DFT results

## Ca5VN5 (space group Pbcm)
r2SCAN shifted to the HSE06 gap results
refractive index at 589 nm (along a): 2.55
refractive index at 589 nm (along b): 2.59
refractive index at 589 nm (along c): 2.55

## CsK$_2$Ag$_3$Bi$_2$ (space group R-3m, rhombohedral)
r2SCAN shifted to the HSE06 gap + spin-orbit coupling results
refractive index at 589 nm (across c): 4.13
refractive index at 589 nm (along c): 4.47